Computed values

* gaseous SbH(NEtMe), name: (ethylmethylamido)hydridoantimony: ωB97M-V//ωB97X-D3(BJ) (remark: not checked against measurements) adiabatic electron affinity 1.16 eV
* reaction Al(iPr-amd)I* → AlI* + iPr-amd* on Al-terminated θ-CuAl2(001), iPr-amd: N,N'-diisopropylacetamidinate: harmonic transition-state theory on rev-vdW-DF2 (remark: this method missed its lab check on barriers) log10(k1/s⁻¹), forward step, T = 200 °C 7.7, log10(k1/s⁻¹), forward step, T = 300 °C 8.8, log10(k1/s⁻¹), forward step, T = 400 °C 9.5, log10 of the backward rate constant in site⁻¹ s⁻¹ at 300 °C and unit coverages 8.1
* amorphous InGaZnO4 of low density (5.53 g/cm³), O atom (bonded to 2 In and 1 Zn at 1.90 to 2.16 Å), defect-free, quenched sample 4: r²SCAN with semicore states (remark: such values missed their lab check; a learned potential made the glass) nuclear quadrupole coupling constant C_Q of ¹⁷O 4.87 MHz
* neutral loss of OH on electron ionization of gaseous MoF(OH) (products: MoF⁺ + OH + 2 e⁻): ωB97M-V//ωB97X-D3(BJ) (remark: not checked against measurements) thermochemical threshold Eth(0 K) 12.03 eV
* an SnS-type monolayer of SnSe, at +2% biaxial strain, relaxed from a polar start: HSE06 on r²SCAN+rVV10 geometries (remark: not checked against measurements) computed band gap Eg 1.83 eV
* gas-phase dissociative ionization e⁻ + HfCl2(NEt2) → HfCl2⁺ + NEt2 + 2 e⁻: r²SCAN-D4//ωB97X-D3(BJ) (remark: not checked against measurements) thermochemical threshold Eth(0 K) 11.47 eV
* CHCCHC(C)CHC_ads on ruthenium (10-11): r²SCAN+rVV10//rev-vdW-DF2 (remark: the same calculation in rev-vdW-DF2 missed its lab check) reaction energy of formation from gaseous CH4 and gaseous H2 6.88 eV
* amorphous HfO2 with 6.7 OH/nm², reaction [C5H7O2]* + Hf(MeCp)2Me(OMe) → Me* + [C5H7O2]Hf(MeCp)2(OMe)* (Hf(MeCp)2Me(OMe) = methoxo(methyl)bis(methylcyclopentadienyl)hafnium) at a full inhibitor layer of acetylacetone (enol) (bound by Hacac + OH* → C5H7O2* + H2O; 3.3 per nm²), less one molecule per cell,, 1.19 nm² cell, gas at 10 Pa: transition-state theory on r²SCAN+rVV10 (remark: not checked against measurements; one patch of a glass that a learned potential made; with estimated vibrations) log10 of the pre-exponential factor for the reaction from the adsorbed state in s⁻¹ at 250 °C 10.8, base-10 logarithm of the unimolecular rate constant from the adsorbed state in s⁻¹ at 250 °C -12.4
* superlattice of alternating (111) layers of perovskite SrTiO3 and SrSnO3, 1 and 1 cation planes in turn, stress-free, space group P21/c, pseudocubic axes a ≤ b ≤ c, single domain at 0 K and fixed strain: DFT-PBEsol (remark: the same calculation in r2SCAN+rVV10 missed its lab check; omits the quantum motion that keeps real SrTiO3 non-polar) εr (E ⊥ layers, between ±1 MV/cm) 29.5, induced dipole moment per unit volume perpendicular to the layers at 1 MV/cm 2.52 μC/cm2, capacitive energy density with an electric field of 1 MV/cm across the layers 1.26 J/cm³
* carbon (Fd-3m), ordered alloy with Sn on 1 of 16 C sites, neutral C15Sn cell of symmetry F-43m, in tension along [111], other stresses relaxed: DFT-r2SCAN (remark: not checked against measurements; earlier instabilities weren't tested) ideal tensile strength σ_ideal at the first Cauchy stress maximum 16.4 GPa, engineering tensile strain at peak stress 5.0 %
* gas-phase dissociative ionization e⁻ + nBuNH2 → nBu + NH2⁺ + 2 e⁻, parent molecule: butylamine: r²SCAN-D4//ωB97X-D3(BJ) thermochemical threshold Eth(0 K) 14.33 eV
* dissociative electron attachment to gas-phase AlH2(NiPr2) yielding H⁻ and AlH(NiPr2): ωB97M-V//ωB97X-D3(BJ) (remark: not checked against measurements) thermochemical threshold Eth(0 K) 2.97 eV
* reaction Pt(cyclo[CH2CH2CHCHCH2CHCHCH])(CH3)2* → Pt(CH3)2* + cyclo[CH2CH2CHCHCH2CHCHCH]* on Si-terminated PtSi(011) (axes b < a < c): r²SCAN+rVV10//rev-vdW-DF2 (remark: the same calculation in rev-vdW-DF2 missed its lab check; the saddle is mainly another motion than the bond's breaking) activation barrier relative to the adsorbed reactant 1.14 eV
* free pair of neutral silver and mercury atoms, lowest electronic state found, relative to the separate atoms: scalar-relativistic PBE0 (remark: not checked against measurements) interaction energy at a separation of 2.6 Å -0.191 eV
* gaseous CH2Cl, name: chloromethyl radical: ωB97M-V//ωB97X-D3(BJ) (remark: not checked against measurements) vertical ionization potential 8.79 eV, vertical first electron affinity 0.02 eV, first VDE of the corresponding monoanion 1.62 eV
* gas-phase reaction V(OMe)4 + H2O → V(OH)(OMe)3 + MeOH: ωB97M-V//PBE0-D3(BJ) (remark: not checked against measurements) reaction enthalpy ΔHr at T = 298 K 10.6 kJ/mol, Gibbs free energy change of the reaction at 298 K and 1 bar 5 kJ/mol, Gibbs free energy change of the reaction at 500 K and 1 bar -1 kJ/mol, Gibbs free energy change of the reaction at 700 K and 1 bar -7 kJ/mol